tetragonal I1 P2 S4 Sc1 (P4/mmm), at p = 1.5 GPa | PBEsol | density of states within about 0.2 eV of the Fermi level: 0.277 states/eV per atom
trigonal S1 Zn1 (P3m1), (0001)-plane biaxial strain: +1.2% | PBE | strain normal to the (0001) plane: -0.720 %
orthorhombic Ba1 C1 Co2 N1 (Fmmm), (001)-plane biaxial strain: +3% | MACE-MPA-0 (machine-learned potential) | energy relative to the unstrained cell: 28.07 meV/atom | mean in-plane stress, positive in tension: 8.444 GPa
antifluorite Na2S (Fm-3m) | LDA | calculated smallest direct gap: 2.158 eV
Ga2 S1 Se1, sheet | PBE | mean electron effective mass: 0.19 electron masses
tetragonal Bi1 Ca1 F1 S2 (P4/nmm) | PBE+D3(BJ) | lowest optical phonon at the zone centre (negative if imaginary): 30.48 cm⁻¹
Mg5Eu9Ni4 (P4/mmm) | PBE+U | largest spin moment on one atom: 6.820 μB
rhombohedral Cd2 S1 Se1 (R3m), applied [11-20]–[0001] shear of +1.8% | PBE | mean distance to the nearest neighbour: 2.597 Å | shortest distance from Se to its first shell of neighbours: 2.655 Å | longest distance from Se to its first shell of neighbours: 2.684 Å